According to r2SCAN on r2SCAN+rVV10 geometries, a C atom (in C10H24N3W; bonded to 3 H and C; one of 6 alike) of the adsorbed product of the step W(NtBu)2(NMe2)2 → W(NtBu)2(NMe2)* + NMe2* on TiN(100) (clean surface) (0.86 nm⁻² coverage) (remark: the product may have lower forms) has a Bader charge of C (ground state) of 0.05 e and a range of the initial-state C 1s shifts over the like atoms (highest less lowest) of 0.24 eV. At the r2SCAN+rVV10 level, Mg/Si co-doped rocksalt Al0.67Sc0.33N with 2.08% Mg and 2.08% Si on the cation sites (unstressed, disorder represented by a single Al30Sc16SiMgN48 quasirandom cell) shows an effective coordination number of Si of 6.0, a mean bond length of Si of 1.970 Å, an effective coordination number of N of 5.8 and a mean bond length of N of 2.093 Å. At the PBEsol + harmonic transition-state theory on rescaled r2SCAN geometries and vibrations level, phosphorus interstitial migration in IrO2 in P42/mnm (in the direction of most rapid transport, [001]) (remark: not checked against measurements; one saddle of the network is mostly a move of host atoms, with an assumed prefactor; most of the impurity would be trapped at vacancies, so a measured diffusivity would be lower; reaching this path from the most stable site may cost more) shows a log10 of the diffusivity in m²/s (100 °C) of -26.5, a log10 of the diffusivity in m²/s (400 °C) of -17.5, a log10 of the diffusivity in m²/s (800 °C) of -13.3, an activation energy of diffusion (Arrhenius slope at 400 °C) of 1.50 eV and a log10 of the diffusion prefactor D0 in m²/s (400 °C) of -6.2. According to transition-state theory on HSE06-D3(BJ)//r2SCAN+rVV10, the reaction Si2H6(g) → SiH3* + SiH3* (dissociative adsorption; SiH3 goes to the In adatom and SiH3 to the In rest atom) at an adatom and the nearest rest atom (bare In and bare In) on clean InN(0001)-(2×2) surface with In adatoms (1.30 nm² supercell) (remark: r2SCAN+rVV10 missed its lab check on barriers; a lower path may exist; its electronic state is in doubt; the surface has already gained unpaired spins) has a log10 of the rate constant of crossing the barrier in s⁻¹ (from the adsorbed state, 400 °C) of 4.8, a log10 of the rate constant of crossing the barrier in s⁻¹ (from the adsorbed state, 550 °C) of 6.2 and a log10 of the rate constant of crossing the barrier in s⁻¹ (from the adsorbed state, 700 °C) of 7.2. At the r2SCAN-D4//ωB97X-D3(BJ) level, the gas-phase ion-pair formation e⁻ + PH(NMe2) → PH⁻ + NMe2⁺ (rearranged) + e⁻ (remark: not checked against measurements) shows a thermochemical threshold energy at 0 K of 7.75 eV. At the DFT-r2SCAN level, a Zn atom (bonded to 4 O; 3.99 Å from the defect) at interstitial H (charge -1; as H on metal; nearest metals Zn at 1.6 Å, Ga at 2.1 Å, Ga at 2.4 Å, Zn at 3.0 Å and Zn at 3.1 Å) in amorphous oxide of Ga and Zn in the atomic ratio 1:1 (remark: such values missed their lab check; a learned potential made the glass; usually not the lowest form at this charge) shows a quadrupole coupling C_Q of ⁶⁷Zn of -22.2 MHz and a field-gradient asymmetry η of 0.25. According to DD-PBE0 on HSE06 geometries, La on Hf's site next to La on Hf's site in HfSiO4 in I41/amd (charge -1, spin 1/2, about C2h symmetry, nucleus: Si with 4 O at 1.60 to 1.61 Å, 1.61 Å from the atom with the most spin, mean of 2 alike) has a net spin on the atom (in its Voronoi cell) of -0.009 electrons. At the DFT-PBEsol level, a kink in a step parallel to the [1-11] direction on the (110) facet of Ta in Im-3m (kinked (13 11 -4) surface without reconstruction, kink separation 9.5 Å, terraces of width 9.6 Å, 9-coordinate tantalum atom counting bonds up to 3.41 Å) shows an outward displacement from the bulk site (normal to the vicinal surface) of -0.15 Å, a mean change in its bond lengths from the bulk of -2.2 % and a centre of its occupied d states (relative to the Fermi level) of -1.56 eV. According to PBE0-D3(BJ)/SMD//B3LYP-D4, H3O⁺-mediated Si–N hydrolysis in the SiN_x cluster model SiF3-N(SiH3)2 in aqueous acid (1 M etchant, 6 more waters treated explicitly, associative channel) (remark: this method missed its lab check; in ωB97M-V/SMD it lies below a neighboring minimum, so is no barrier from that side; probably too high, as the hydronium must stay beside the bond) has a Gibbs energy of the second transition state relative to the separated reactants (H transfer, 25 °C) of 25.0 kJ/mol. According to DFT-r2SCAN, interstitial oxygen near the interface of SiO2 with Si0.75Ge0.25(110) pseudomorphically strained to Si (depth 1.8 Å in Si0.75Ge0.25 (interface 1), 2-fold Si coordination for q = 0, 2-fold for q = -2) (remark: one site in one model; shallow levels aren't counted) has a stable charge across the gap of Si0.75Ge0.25 of 0.00 e. At the harmonic transition-state theory on optB88-vdW//rev-vdW-DF2 level, the reaction Ru(cymene)(chd)* → Ru(cyclo[CH2CHCHCHCHCH])(cymene)* + H* on Ru(10-15) precovered with 5.9 O per nm² (1.69 nm² cell, chd: 1,3-cyclohexadiene, cymene: p-cymene) (remark: the same calculation in rev-vdW-DF2 missed its lab check on clean surfaces' barriers; the layer rearranges into a higher form than its reference, and a lower one may exist; an adsorbate's ring lies on the surface, and has nearly left its metal; an adsorbed state may be short-lived; it may split as it lands; the barrier may be far too high, as the path may not begin at the reactant's lowest pose; the search may have missed a lower arrangement of the layer; may be too fast, as any rise to the separated fragments isn't counted) shows a log10 of the forward rate constant in s⁻¹ (200 °C) of 7.9, a log10 of the forward rate constant in s⁻¹ (300 °C) of 8.9 and a log10 of the forward rate constant in s⁻¹ (400 °C) of 9.6. According to B3LYP-D4/C-PCM, the first intermediate in the aqueous oxidation of the In-P bond of In(OH)2(H2O)-PH2 (a cluster model of InP) by H2O2 (4 further explicit waters, etchant at 1 mol/L, multistep oxidation; at this point: with the bond whole and no new group other than water on the metal after the oxidant has split) has a In-P distance (bond to the leaving group) of 2.561 Å. At the DFT-r2SCAN level, a Ga atom (bonded to 4 O; 3.68 Å from the defect) at an O vacancy (charge 0; the missing O was bonded to 1 In and 2 Ga; nearest metals Ga at 1.6 Å, In at 1.7 Å, Ga at 1.9 Å, Ga at 3.0 Å and Ga at 3.4 Å) in amorphous oxide of In and Ga in the atomic ratio 1:2 (remark: not checked against measurements; a learned potential made the glass; with the core hole its sign may differ) shows an initial-state Ga 1s binding-energy shift (relative to its element's mean in the defect-free film) of 0.28 eV and an initial-state Ga 1s binding-energy shift (relative to the same atom without the defect) of 0.10 eV. According to DFT-HSE06, the (B_Si–Na_i) defect complex in α-quartz SiO2 in P3221 (most stable configuration of each charge state) (remark: not checked against measurements) has a transition level above valence band (+1/0) of 1.13 eV, a pressure coefficient of the transition level's height above the valence band (+1/0) of -69 meV/GPa and a pressure coefficient of the transition level's depth below the conduction band (+1/0) of 174 meV/GPa. According to PBEsol (partly with r2SCAN force constants) + T-matrix and Boltzmann transport, a Se_C center in diamond (C) (q = +1, S = 1/2, n_def = 1 × 10²⁰ cm⁻³, no scattering by free electrons or holes) (remark: the same calculation in r2SCAN missed its lab check on dopants that give free carriers; leaves out scattering by the defect's spin or reorientation; from a small supercell, whose images affect the defect strongly) has a lattice thermal conductivity at 300 K (free paths limited by boundaries to 20 nm) of 59.5 W/(m K), a lattice thermal conductivity at 300 K (free paths limited by boundaries to 100 nm) of 139 W/(m K) and a lattice thermal conductivity at 300 K (free paths limited by boundaries to 1000 nm) of 214 W/(m K). At the HSE06 on r2SCAN geometries level, an In atom (bonded to 5 O; 3.98 Å from the defect) at an O vacancy (charge +2; the missing O was bonded to 1 In and 2 Ga; nearest metals Ga at 2.6 Å, In at 2.6 Å, Ga at 2.8 Å, Ga at 3.0 Å and Ga at 3.2 Å) in amorphous indium gallium zinc oxide with an atomic ratio of In:Ga:Zn = 1:4:1 (remark: such values missed their lab check, which had only other elements; a learned potential made the glass; the sign means little, as η is near 1) shows a quadrupole coupling C_Q of ¹¹⁵In of 71 MHz. According to optB86b-vdW on r2SCAN geometries, vacancy-assisted zirconium migration in PtAl2 in Fm-3m (Al-site substitutional–vacancy pair, vacancy also on the Al site) (remark: not checked against measurements; activation energies built on it missed their lab check) has a migration barrier (in all three dimensions) of 0.94 eV and a top of the highest hop in which the guest moves (above the lowest guest-vacancy pair) of 0.60 eV. According to DFT-PBEsol, a cluster of 2 Sn atoms on the bare TaC(100) surface (putative global minimum, unreacted with the surface) (remark: the same calculation in r2SCAN+rVV10 missed its lab check; the program warned about an electronic state) has a binding energy per atom against free atoms (positive if bound) of 3.87 eV. At the r2SCAN+rVV10 level, a 5-layer stack of H-MoTe2 in AbA BcB AbA BcB CaC stacking (stacking notation starts at the bottom, capitals mark anions) (remark: not checked against measurements) shows an interlayer binding energy (per interface) of 21.64 meV/Å², an electrostatic potential step (vacuum above minus below) of -105.8 mV and an out-of-plane 2D polarization (positive upward) of -0.937 pC/m. According to LAK ΔSCF on r2SCAN geometries, an O atom (neighbours Ga at 1.81 Å (which has 3 O), Ga at 1.88 Å (4 O), Zn at 1.98 Å (4 O); 2.61 Å from the defect) at an O vacancy holding two H (charge 0; as two H on metals; the missing O was bonded to 2 Ga and 1 Zn; nearest metals Ga at 1.8 Å, Ga at 1.9 Å, Zn at 2.5 Å, Ga at 2.6 Å and Zn at 3.2 Å) in amorphous indium gallium zinc oxide with an atomic ratio of In:Ga:Zn = 1:3:6 (remark: not checked against measurements; a learned potential made the glass) has a core-level O 1s binding-energy shift (relative to its element's mean in the defect-free film) of 0.27 eV. According to DFT-HSE06, a Mo_Al center in α-Al2O3 in R-3c (charge +2, spin 1/2, about C1 symmetry, nucleus: O with 3 Al at 1.89 to 2.07 Å and 1 Mo at 2.02 Å, 2.02 Å from the atom with the most spin) has a net p spin on the atom (in its PAW sphere) of 0.020 electrons. At the r2SCAN+rVV10//rev-vdW-DF2 level, the reaction Cu(hfac)2(g) + 4 H2O(g) → Cu(s) + Hhfac(g) + 3 CO2(g) + C2H2(g) + 6 HF(g) (Hhfac: hexafluoroacetylacetone (enol), hfac: hexafluoroacetylacetonate) (remark: this method missed its lab check, putting depositions too far uphill) shows an electronic reaction energy of 0.53 eV, a reaction free energy with each gas at 1 bar (200 °C) of -4.18 eV, a reaction free energy with each gas at 1 bar (300 °C) of -5.08 eV and a reaction free energy with each gas at 1 bar (400 °C) of -5.98 eV. At the r2SCAN on HSE06 geometries level, the (Mg_Si–Sc_Si) defect complex in 4H-SiC (4H polytype, charge +1, spin 2, on the hexagonal site of Si and the quasi-cubic site of Si, about Cs symmetry, nucleus: Sc with 5 C at 2.09 to 2.87 Å, part of the defect, 2.16 Å from the atom with the most spin) (remark: not checked against measurements; the ground state is unsure; the sign means little, as η is near 1) shows a quadrupole coupling eQVzz/h of ⁴⁵Sc of 16.8 MHz. At the transition-state theory on r2SCAN+rVV10 level, one Ne atom in Zr2Al2O7 with an amorphous structure (at one cell's bottleneck, in a ring of 3 Al, 2 Zr and 5 O atoms, centred 1.2 Å from the nearest atom of the undisturbed glass, closest contact Ne to O 2.11 Å) (remark: not checked against measurements; a learned potential made the glass; bonds of the glass change; counted from a lower form of the glass; uncertain by an order of magnitude or more; a real film may be far more permeable) shows a log10 of the permeability in mol/(m s Pa) (that cell's, dilute gas, 25 °C) of -62.7, a log10 of the permeability in mol/(m s Pa) (that cell's, dilute gas, 200 °C) of -44.8 and a log10 of the permeability in mol/(m s Pa) (that cell's, dilute gas, 400 °C) of -35.7.